Computed values

Within r2SCAN+D3(BJ), Ag3AuTeSe (space group Cm) (remark: doubtful: the cell and its end members may not have kept one structure) is found to have an energy of mixing from Ag4TeSe and Au4TeSe in the P4mm structure of -19.66 meV/atom.